Simulation summary

We ran MACE-MPA-0+D3(BJ) (machine-learned potential) on rhombohedral NiBrI (R3m) and found that its C44 is 5.68 GPa and its Hill-averaged Poisson ratio is 0.273.